Computed values

At the rVV10 level, SmYO2Br2 [Imma] shows a longest Sm bond length in the first coordination shell of 2.322 Å.